crystal  system  theory  remark  core-level F 1s binding-energy shift (relative to F bonded to C in gaseous C4F6, F-C 1.31 Å) [eV]
aminated m-HfO₂(001) (3.8 μ-NH₂ nm⁻², 3.8 μ-OH nm⁻²)  F atom (in C4F5; bonded to C; F-C 1.33 Å; one of 4 alike) of reacted hexafluorobutadiene (split into C4F5 (on O) and F (on Hf)), θ = 0.95 nm⁻²  HSE06 ΔSCF on r2SCAN+rVV10 geometries  not checked against measurements; the surface is metastable, as it has a lower form; other products may be lower  -2.41